crystal  symmetry  theory  direct absorption onset at α = 1 μm⁻¹ [eV]  calculated absorption edge offset above Eg [eV]  direct absorption onset at α = 10 μm⁻¹ [eV]  direct contribution to the absorption coefficient at 589 nm [per μm]  limiting efficiency of a 0.5-micrometre-thick solar cell based on the direct absorption spectrum [%]
C10H12CdN10O12  P-1  r2SCAN+rVV10 shifted to the HSE06 gap  4.68  0.10  4.93  0.00  0.0
Rb₃AlCl₆  P2₁/c  r2SCAN+rVV10 shifted to the HSE06 gap  6.58  0.36  7.02  0.00  0.0
HfO₂  Pbcn  r2SCAN shifted to the HSE06 gap  6.70  0.28  7.04  0.00  0.0
BaAg₂ZnF₆  P2₁/c  r2SCAN shifted to the HSE06 gap  4.68  0.78  6.67  0.00  0.0
KTlPu₂Cl₈  P2/m  r2SCAN+rVV10 shifted to the HSE06 gap  3.18  0.17  5.50  0.00  1.7
palmierite-type Ba₃Nb₂O₈  R3̄m  r2SCAN shifted to the HSE06 gap  6.36  0.22  6.46  0.00  0.0
CsSrIrCl₆  P312  r2SCAN+rVV10 shifted to the HSE06 gap  3.91  0.08  5.81  0.00  0.1
SrBe₂N₂  I4/mcm  r2SCAN shifted to the HSE06 gap  4.02  0.95  4.16  0.00  1.1
NaMo₂O₂(PO₄)(P₂O₇)  P1̄  r2SCAN+U shifted to the HSE06 gap  3.36  0.11  4.84  0.00  1.1
SrGe₂O₅  C2/c  r2SCAN shifted to the HSE06 gap  4.79  0.44  5.62  0.00  0.0
BaPbHgO₂I₂  Cm  r2SCAN shifted to the HSE06 gap with spin–orbit coupling  3.09  0.26  3.41  0.00  3.2
Cs₂TlTaO₄  Imm2  r2SCAN shifted to the HSE06 gap  5.13  0.36  5.15  0.00  0.0
C₄H₁₂AlF₅N₁₀  Fdd2  r2SCAN+rVV10 shifted to the HSE06 gap  5.86  0.13  5.86  0.00  0.0
BaMnS₂  Pnma  r2SCAN+rVV10 shifted to the HSE06 gap  3.21  0.39  3.71  0.00  3.0
BiICl₄  C2/c  r2SCAN+rVV10 shifted to the HSE06 gap  3.36  0.20  3.67  0.00  1.9
CsSrUCl₆  P3̄1c  r2SCAN+U shifted to the HSE06 gap  3.31  0.01  3.64  0.00  1.6
defect chalcopyrite CdAl₂S₄  I4̄  r2SCAN shifted to the HSE06 gap  4.05  0.11  4.87  0.00  0.0
GdMoO5  P21/c  r2SCAN shifted to the HSE06 gap  3.89  0.12  5.10  0.00  0.1
SrMnF4  I41/a  r2SCAN+U shifted to the HSE06 gap  7.08  1.26  8.67  0.00  0.0
BaGeSi₃O₉  P6̄c2  r2SCAN shifted to the HSE06 gap  7.36  1.36  7.90  0.00  0.0
Rb2ThMo3O12  C2/c  r2SCAN shifted to the HSE06 gap  5.05  0.01  5.37  0.00  0.0
Bi2Hg3S2Cl8  C2/m  r2SCAN shifted to the HSE06 gap with spin–orbit coupling  3.44  0.00  3.68  0.00  1.5
Li2VP2O7  P-1  r2SCAN+U shifted to the HSE06 gap  5.70  1.41  8.13  0.00  0.0
NaCaYCdF₈  I4̄m2  r2SCAN shifted to the HSE06 gap  8.09  0.60  8.43  0.00  0.0